Computed values

silicon-rich amorphous SiN:H containing 13 at.% hydrogen (modeled as Si₅₂N₅₆H₁₆), reaction Si-Si + H2 → Si-H + H-Si of one molecule with one Si-Si bond, at one 2.37 Å bond picked for a low product, with the attacked Si bonded to 3 N and 1 Si, and the leaving Si to 3 N and 1 Si at angles of 98°, 98° and 117° to the bond, at the transition state by r²SCAN+rVV10 (remark: the glass is a bond-switching model; the highest of 2 saddles) -> Bader charge of the attacked Si 2.45 e, Bader charge of the leaving Si 2.09 e, Bader charge of the molecule's attacking H -0.10 e, Bader charge of the transferred H -0.01 e
the reaction Al(CH3CH(CH2)CH3)3(g) + 1/2 [CoCl2]2(g) → Co(s) + Al(CH3CH(CH2)CH3)Cl2(g) + 2 CH3C(CH2)CH3(g) + H2(g) by r²SCAN+rVV10//rev-vdW-DF2 (remark: this method missed its lab check, putting depositions too far uphill) -> electronic reaction energy -0.92 eV, reaction free energy with each gas at 1 bar (200 °C) -2.89 eV, reaction free energy with each gas at 1 bar (300 °C) -3.23 eV, reaction free energy with each gas at 1 bar (400 °C) -3.59 eV
AlN, gold substitutional on aluminum (Au_Al), charge 0, spin 1, about C1 symmetry, nucleus: Al with 4 N at 1.88 to 1.90 Å, 3.12 Å from the atom with the most spin by PBEsol on HSE06 geometries (remark: the isotropic part lacks core polarization) -> isotropic ²⁷Al hyperfine coupling a -5.32 MHz, axial ²⁷Al hyperfine coupling b (A∥ = a + 2b) 0.28 MHz
α-quartz SiO2(10-10) with 7.6 vicinal silanols per nm², reaction O-H* + Si2Cl6 → O-Si(SiCl3)Cl2* + HCl (first ligand exchange; SiCl3 = trichlorosilyl), computational cell spanning 1.31 nm^2 by HSE06-D3(BJ)//r²SCAN+rVV10 with a ωB97M-V cluster correction (remark: r2SCAN+rVV10 missed its lab check on barriers) -> activation barrier (from the adsorbed state) 0.70 eV, transition-state energy (relative to the separated reactants) 0.05 eV, reverse barrier (from the adsorbed products) 0.52 eV, overall barrier (largest rise from any state to a later one, desorption included) 0.70 eV
intermediate in the aqueous cleavage of the Si-O bond of Si(OSiH3)3-OH (a cluster model of SiO2) by water (helped by acetic acid), 3 further explicit waters, etchant at 1 mol/L, associative path; at this point: adduct by B3LYP-D4/C-PCM -> Si-O distance (bond to the leaving group) 1.679 Å
reaction Ru(tmm)(CO)3* → Ru(CO)3* + tmm* on Al-terminated RuAl(100) precovered with 16.1 H per nm², 1.61 nm² cell, tmm: trimethylenemethane by harmonic transition-state theory on optB88-vdW//rev-vdW-DF2 (remark: the same calculation in rev-vdW-DF2 missed its lab check on clean surfaces' barriers; DFT didn't follow the whole path; may be too fast, as any rise to the separated fragments isn't counted) -> log10 of the forward rate constant in s⁻¹ (200 °C) 13.0, log10 of the forward rate constant in s⁻¹ (300 °C) 13.1, log10 of the forward rate constant in s⁻¹ (400 °C) 13.1, log10 of the reaction probability per collision from the gas (300 °C, if the layer doesn't block it) 0.0
solid Pd(C11H21N2)(allyl) (C11H21N2 has SMILES CC(=CC(C)=NC(C)C)[N-]C(C)C), molecular solid, space group: P21/c, formula units per primitive cell: 4 by PBE0-D4//rev-vdW-DF2 (remark: the same calculation in rev-vdW-DF2 missed its lab check on differences between like compounds) -> static sublimation energy (no vibrations) 103.4 kJ/mol, sublimation enthalpy at 298 K (estimated as the static energy minus 2RT) 98.4 kJ/mol, D4 dispersion part of the static sublimation energy 116.2 kJ/mol
Al(C₂H₅)I adsorbed on Al/Cu-terminated η2-CuAl (001) (b < c < a axis convention) by rev-vdW-DF2 -> shortest bond from adsorbate Al to surface Cu 2.48 Å, shortest bond from adsorbate Al to surface Al 2.74 Å, shortest bond from adsorbate I to surface Al 2.74 Å, Al-C bond length within the adsorbate 1.99 Å, C-H bond length within the adsorbate 1.10 Å, C-C bond length within the adsorbate 1.53 Å
Pd (No. 225), interstitial fluorine (Fᵢ), lowest-energy site, F coordinated by 4 Pd, F from HF with H₂ released by r²SCAN (remark: not checked against measurements; run without spin, though r2SCAN would give the crystal moments) -> solution energy (without zero-point energy) 3.77 eV, solution energy (with zero-point energy) 3.72 eV
amorphous GeO2, reaction Ge-O + HBr → Ge-Br + H-O of one molecule with one Ge-O bond, at one 1.74 Å bond picked for a low product, with the attacked Ge bonded to 4 O, and the leaving O to 2 Ge at an angle of 136° to the bond, before the molecule comes by r²SCAN+rVV10 (remark: a learned potential made the glass) -> Bader charge of the attacked Ge 2.50 e, Bader charge of the leaving O -1.25 e
OH-terminated m-ZrO₂(-111) (4.5 bridging OH nm⁻²), Zr atom (in C9H17N2O3Zr; bonded to 2 N and 5 C, and to 2 O of the surface) of the adsorbed product of the step O-Zr(C5H5)(NMe2)2* + O3 → O-Zr(C5H5)(NMe2)(NMeCH2-OOOH)* (earlier: ZrCp(NMe2)3 binds at O-H and loses NMe2 as HNMe2), surface concentration Γ = 0.75 nm⁻² by r²SCAN ΔSCF on r²SCAN+rVV10 geometries (remark: its lab check passed, but had no case like this; the product may have lower forms; less sure for a transition metal in a compound) -> core-level Zr 3d5/2 binding-energy shift (relative to the substrate's own line) -0.37 eV, initial-state part of the Zr 3d5/2 shift (relative to the substrate's own line) -0.15 eV, final-state (screening) part of the Zr 3d5/2 shift (relative to the substrate's own line) -0.22 eV
amorphous Ga-Zn oxide (Ga:Zn = 1:5), O atom (bonded to 1 Ga and 3 Zn; 2.95 Å from the defect) at an O vacancy (charge +2; the missing O was bonded to 1 Ga and 3 Zn; nearest metals Zn at 2.3 Å, Zn at 2.4 Å, Zn at 2.5 Å, Ga at 3.1 Å and Zn at 3.4 Å) by HSE06 on r²SCAN geometries (remark: such values missed their lab check; a learned potential made the glass; includes a lasting rearrangement of the glass) -> quadrupole coupling C_Q of ¹⁷O 4.44 MHz
NiF₂ in its bulk form (P42/mnm), etch reaction NiF2(s) + 2 HNMe2(g) → Ni(NMe2)2(g) + 2 HF(g) by HSE06-D3(BJ)//r²SCAN+rVV10 (remark: only r2SCAN+rVV10 has a lab check's verdict; its electronic state is in doubt) -> overall reaction energy per atom removed 4.06 eV
Ni(CH₂CHCH) on Al-terminated Ni₂Al₃(10-11) by rev-vdW-DF2 -> shortest bond from adsorbate Ni to surface Al 2.29 Å, shortest bond from adsorbate C to surface Al 2.08 Å, Ni-C bond length within the adsorbate 1.99 Å, C-H bond length within the adsorbate 1.10 Å, longest C-C bond length within the adsorbate 1.47 Å
wurtzite Al₀.₆₇Sc₀.₃₃N(0001) thin-film capacitor with its top and bottom Pt(111) electrodes shorted together, 8 cation planes thick, ordered alloy with zigzag chains of the rarer cation, fcc Pt strained to fit the film, single domain, with 1/3 O added for each outermost cation at its top interface, polarized away from the top interface by r²SCAN+rVV10 (remark: not checked against measurements; an interface reacted; includes any change in the interface's reconstruction) -> energy change from the stoichiometric interface (relative to O2 at 0 K, uncorrected) -2.96 eV per O added
non-crystalline In–Ga–Zn oxide with [In]:[Ga]:[Zn] = 1:3:6, O atom (bonded to 1 In, 1 Ga and 1 Zn; 3.60 Å from the defect) at an O vacancy (charge 0; the missing O was bonded to 1 In, 1 Ga and 2 Zn; nearest metals In at 1.6 Å, Ga at 1.9 Å, Zn at 2.1 Å, Zn at 2.1 Å and Zn at 3.5 Å) by r²SCAN (remark: such values missed their lab check; a learned potential made the glass) -> quadrupole coupling C_Q of ¹⁷O 3.59 MHz, field-gradient asymmetry η 0.71
the reaction Rh(acac)(cod)* → Rh(acac)* + cod* on Rh(111) precovered with 1.3 acac per nm², 1.57 nm² cell, acac: acetylacetonate, cod: 1,5-cyclooctadiene by optB88-vdW//rev-vdW-DF2 (remark: the same calculation in rev-vdW-DF2 missed its lab check on clean surfaces' barriers) -> activation barrier from the adsorbed reactant 2.17 eV, energy of the transition state relative to the gas-phase reactant -0.37 eV
solid Lu(C13H28N3)(C5H5)2 (C13H28N3 has SMILES CC(C)N=C([N-]C(C)C)N(C(C)C)C(C)C), hypothetical P21/c molecular crystal with 4 formula units in the primitive cell, packing taken from the Y analog by PBE0-D4//rev-vdW-DF2 (remark: the same calculation in rev-vdW-DF2 missed its lab check on differences between like compounds) -> static sublimation energy (no vibrations) 116.9 kJ/mol, sublimation enthalpy at 298 K (estimated as the static energy minus 2RT) 112.0 kJ/mol, D4 dispersion part of the static sublimation energy 133.2 kJ/mol
Cl_i near the a-SiO₂/a-InGaZnO₄ interface, site in a-InGaZnO₄ at 0.1 Å from interface no. 2, bound to 1 O in the +1 state and to 1 In plus 1 Si in the -1 state by r²SCAN (remark: one site in one model; the glass itself may hold the carrier; the same calculation in HSE06 missed its lab check) -> transition level above valence band of amorphous InGaZnO4 (+1/-1) 0.58 eV
Ru(acac)3 adsorbate on the (10-15) face of Ru bearing an adlayer of 5.9 aluminum atoms per square nanometer, 1.69 nm² cell, acac: acetylacetonate by optB88-vdW//rev-vdW-DF2 (remark: the same calculation in rev-vdW-DF2 missed its lab check on clean surfaces; the clean surface was searched harder than the layer; it binds differently on the clean surface) -> change in adsorption energy from the clean surface (positive if weaker) 2.75 eV
amorphous In-Zn-O with In:Zn = 5:1, In atom (bonded to 6 O; 3.46 Å from the defect) at an O vacancy with one H 2.3 Å away (charge -1; as H on metal; the missing O was bonded to 1 In and 2 Zn; the metals nearest to the vacant site are Zn at 1.5 Å, Zn at 1.6 Å, In at 1.8 Å, In at 3.0 Å and In at 3.7 Å) by r²SCAN (remark: such values missed their lab check, which had only other elements; a learned potential made the glass; it may ionize in a larger cell; metals trap two of the electrons, and in HSE06 such forms are almost never as stable as charge +1) -> quadrupole coupling C_Q of ¹¹⁵In -275 MHz, field-gradient asymmetry η 0.43
dangling bond of Ge3≡Ge• type near the Ge(001)/Al₂O₃ interface, 0.7 Å into the Ge from interface 1, the upper (001) face of Ge against Al2O3, total charge 0, reaction: Ge-H + H′2 → Ge-H′ + HH′ by HISS (remark: one path at one site in one model; an end point may not be fully relaxed; more than one step, with one saddle converged; HSE06 and r2SCAN have different tops; not checked against measurements) -> energy of the transition state relative to the neutral passivated site alone and H2 in the gas 0.41 eV
non-crystalline In–Ga–Zn oxide with [In]:[Ga]:[Zn] = 1:4:1, H atom (neighbours Ga at 1.57 Å (which has 4 O); nearest O at 2.48 and 2.48 Å) at an O vacancy with one H 2.3 Å away (charge 0; as H on metal; the missing O was bonded to 1 In and 2 Ga; the metals nearest to the vacant site are Ga at 1.7 Å, Ga at 2.0 Å, In at 2.2 Å, Zn at 3.1 Å and Ga at 3.2 Å) by LAK on r²SCAN geometries (remark: a learned potential made the glass; this form is never the stable one in HSE06) -> net s spin on the atom (in its PAW sphere) 0.032 electrons
I(ads) on CoSi(100) with Co/Si termination and 8.5 Cl(ads) per nm² already present, periodic surface cell of 1.17 square nanometres by rev-vdW-DF2 (remark: this method missed its lab check on clean surfaces; the surface itself rearranges; the layer rearranges into a higher form than its reference, and a lower one may exist) -> adsorption energy (negative if bound) -1.18 eV, change in adsorption energy from the clean surface (positive if weaker) 1.53 eV